At the rev-vdW-DF2 level, the surface reaction AlBr2* → AlBr* + Br* on the Al-terminated γ-TiAl(110) surface shows a TS Al···Br distance (bond cleavage) of 3.27 angstrom, a rigid-slab imaginary frequency at the first-order saddle point, given as a positive number of 43 cm⁻¹, a net Bader charge on the adsorbate in the activated complex of -1.02 e and a ZPE(TS) − ZPE(reactant state) of -0.01 eV.
At the rev-vdW-DF2 level, the reaction AlHBr2* → AlHBr* + Br* on Mo(110) (remark: the saddle is mainly another motion than the bond's breaking) shows a TS Al···Br distance (bond cleavage) of 2.39 angstrom, a rigid-slab imaginary frequency at the first-order saddle point, given as a positive number of 14 cm⁻¹, a net Bader charge on the adsorbate in the activated complex of -0.36 e and a ZPE(TS) − ZPE(reactant state) of -0.01 eV.
At the rev-vdW-DF2 level, the reaction Al(CH3CH(CH2)CH3)3Br* → Al(CH3CH(CH2)CH3)3* + Br* on Al-terminated Al3Ta(110) shows a TS Al···Br distance (bond cleavage) of 3.35 angstrom, a rigid-slab imaginary frequency at the first-order saddle point, given as a positive number of 32 cm⁻¹, a net Bader charge on the adsorbate in the activated complex of -0.89 e and a ZPE(TS) − ZPE(reactant state) of 0.03 eV.
At the rev-vdW-DF2 level, the surface dissociation step Al(C2H5)Br2* + * → Al(C2H5)Br* + Br* on Al/Sc-terminated Al3Sc(111) shows a TS Al···Br distance (bond cleavage) of 3.43 angstrom, a rigid-slab imaginary frequency at the first-order saddle point, given as a positive number of 58 cm⁻¹, a net Bader charge on the adsorbate in the activated complex of -1.17 e and a ZPE(TS) − ZPE(reactant state) of 0.00 eV.
At the rev-vdW-DF2 level, splitting of chemisorbed AlBrCl into adsorbed AlCl and a bromine adatom on Al-terminated Al3Ti(110) shows a TS Al···Br distance (bond cleavage) of 3.15 angstrom, a rigid-slab imaginary frequency at the first-order saddle point, given as a positive number of 52 cm⁻¹, a net Bader charge on the adsorbate in the activated complex of -0.91 e and a ZPE(TS) − ZPE(reactant state) of -0.01 eV.